Simulation summary

Q: What does r2SCAN+rVV10 give for Ge3I4Br2 (space group No. 43)?
A: The calculated bandgap is 2.29 eV.